DFT results

Compound  System  Functional  Remark  Result
2H-aluminium nitride  zirconium–calcium complex (Zr(Al)–Ca(Al)), charge -1, spin 1/2, about Cs symmetry, nucleus: Al with 4 N at 1.84 to 1.90 Å, 3.21 Å from the atom with the most spin, mean of 2 alike  HSE  the sign means little, as η is near 1  ²⁷Al quadrupolar coupling constant 2.25 MHz; η_EFG 0.99
sapphire (aluminium oxide)  silicon–gallium complex (Si(Al)–Ga(Al)), charge 0, spin 1/2, about C3 symmetry, nucleus: Al with 6 O at 1.84 to 2.01 Å, 3.31 Å from the atom with the most spin, mean of 3 alike  PBEsol on HSE06 geometries  this charge is never the stable one  ²⁷Al quadrupolar coupling constant -4.95 MHz; spin density integrated over the atom's Voronoi cell 0.002 electrons